DFT (r2SCAN) predicts that Sr3YAg4 (P4/mmm) has an incompressibility of 37 GPa.
DFT (r2SCAN) predicts that Sc3SbO7 (C2221) has a closest Sb–O contact distance of 1.93 Å and a closest Sc–O contact distance of 2.05 Å.
r2SCAN+U gives monoclinic Ca2ZrMoO6 (P21/c) an electron effective mass at 2° from c* of 1.2 m_e, a b-axis electron effective mass of 1.8 m_e and a conduction-band effective mass at 2° from the a axis of 1.9 m_e.
DFT (r2SCAN) gives monoclinic Cu3SiSeS3 (Cm) an optical absorption per unit volume of a small spherical particle in water between 400 and 700 nm of 2.1 μm²/μm³ and an optical absorption per unit volume of a small spherical particle in water between 700 and 1350 nm of 17 μm²/μm³.
r2SCAN+rVV10 shifted to the HSE06 gap predicts that AsClF2 (Ama2) has a refractive index in the long-wavelength limit of 1.70, an ε_inf of 2.88, an optical constant n at 589 nm of 1.72, a birefringence in the long-wavelength limit of 0.240, an optical birefringence at 589 nm of 0.267 and an Abbe number V_d of 35.
DFT (r2SCAN) gives cubic MgSi23 (Pm-3n) a closest Si–Si contact distance of 2.36 Å and a closest Mg–Si contact distance of 3.23 Å.
DFT (r2SCAN) gives monoclinic Ag5Rh2F12 (C2/m) a 11 component of the elastic stiffness tensor in Voigt notation of 103 GPa, a 12 component of the elastic stiffness tensor in Voigt notation of 57.3 GPa, a 13 component of the elastic stiffness tensor in Voigt notation of 45.5 GPa, a 22 component of the elastic stiffness tensor in Voigt notation of 126 GPa, a 23 component of the elastic stiffness tensor in Voigt notation of 43.2 GPa and a 33 component of the elastic stiffness tensor in Voigt notation of 57.8 GPa.
r2SCAN+rVV10 predicts that Bi4Se2S (R-3m) has an optical absorption per unit volume of a small spherical particle in water between 400 and 700 nm of 7.4 μm²/μm³ and an optical absorption per unit volume of a small spherical particle in water between 700 and 1350 nm of 3.8 μm²/μm³.